Calculated properties

low-density non-crystalline InGaZnO<sub>4</sub> (mass density 4.75 g/cm³), O atom (of a hydroxyl; neighbours Ga at 1.81 Å (which has 4 O), Zn at 1.96 Å (4 O); H at 1.034 Å; 1.03 Å from the defect) at interstitial H (charge +1; as a hydroxyl; nearest metals Ga at 2.2 Å, Zn at 2.3 Å, Zn at 2.4 Å, In at 3.1 Å and Ga at 3.1 Å) by r²SCAN with a full core hole (remark: such values missed their lab check; a learned potential made the glass; includes a lasting rearrangement of the glass) -> O K-edge XAS onset shift vs. the same atom in the defect-free structure 1.20 eV, O K-edge XANES centroid shift (same atom, with defect minus without) 0.88 eV